## CaAl12O19 (P63mc), at 300 K
r²SCAN results
lattice thermal conductivity along the a axis within a single 100 nm grain: 3.5 W/mK
b-axis lattice thermal conductivity of a single 100 nm grain: 3.5 W/mK
lattice contribution to the thermal conductivity along c within one grain of size 100 nm: 2.2 W/mK

## InSe2 (C2/m)
r²SCAN + spin-orbit coupling results
remark: The undoped crystal's own electrons and holes change the coefficient by 10 μV/K or more up to 10¹⁸ per cm³ at 600 K and up to 10¹⁹ at 900 K, and the second set's often at heavier doping and lower temperature too. Those values, of which some even have their sign reversed, hang on the gap, and on giving electrons and holes the same relaxation time. r2SCAN usually makes a gap too narrow. HSE06 gives these bands a gap of 0.87 eV
intrinsic conductivity per relaxation time σ/τ at 300 K along the least conductive axis: 3e-05 ×10¹⁸ per Ω m s
intrinsic conductivity per relaxation time σ/τ at 600 K along the least conductive axis: 0.012 ×10¹⁸ per Ω m s
intrinsic conductivity per relaxation time σ/τ at 900 K along the least conductive axis: 0.13 ×10¹⁸ per Ω m s